[r2SCAN] Sc₄Te₃S₂ in No. 12, (1 0 1) surface plane: vacuum work function = 3.62 eV
[r2SCAN] Sm₂Ru₅Ga₉ in No. 139, (1 0 1) surface plane: vacuum work function = 4.18 eV
[r2SCAN] LaPd₅ in No. 191, (202̄1) surface plane: vacuum work function = 4.07 eV
[r2SCAN+rVV10] Fe₂VAl in No. 225, (1 1 0) surface plane, NM calculation: vacuum work function = 4.87 eV
[r2SCAN] Sr₃Pd₄As₄ in No. 47, (1 0 2) surface plane: vacuum work function = 3.61 eV
[r2SCAN] Ru₂Si in No. 62, (0 1 3) surface plane: vacuum work function = 4.82 eV
[r2SCAN] MgCu2 in Fd-3m, (211) surface: vacuum work function = 4.05 eV
[r2SCAN] Nb₂C in No. 227, (3 1 1) surface plane: vacuum work function = 3.95 eV